Ag substituting for Cu at the Σ5 (310)[001] symmetric tilt grain boundary in θ-CuAl2, 1.1 solute atoms per nm² | r²SCAN (remark: not checked against measurements; may include another fault beside the boundary) | E_seg at the most stable site vs. the same site type in bulk CuAl₂ (negative if bound) -0.09 eV